Computed values

α-quartz O2Si, Mg(Si)–Sn(Si) complex, charge -2, atom: O with 1 Sn at 1.87 Å and 1 Mg at 1.93 Å, 1.9 Å from the defect; r2SCAN; ground-state partial charge on oxygen from Bader analysis -1.24 e; Bader charge difference Δq of O (defective minus pristine crystal) 0.38 e